Calculated properties

Calculations on a neutral Xe interstitial in Ca2Y3S6 in C2/m (33-atom cell) with r²SCAN+SOC yield a DOS near E_F (about ±0.4 eV) of 0.228 states/eV per atom.
With GGA-PBEsol, we obtain for a substitutional Zn impurity at the Pd site (Zn_Pd) (4-fold site) in La2Pd3IrSn4 in No. 21 (on 1 of 9 sublattice sites) a ΔE_sub of 0.91 eV.
Calculations on a neutral Sb-on-Sc antisite (next to 3 S and 3 Sb) in Sc4SbS3 in P63/mmc (48-atom cell) with r²SCAN yield an average outward displacement of the defect's nearest neighbors of 0.238 angstrom and a displacement d_max of the most displaced host atom of 0.353 angstrom.
With optPBE-vdW, we obtain for ordered Ba4RhAs0.5P0.5 in No. 2 a DOS near E_F (about ±0.4 eV) of 0.696 states/eV per atom.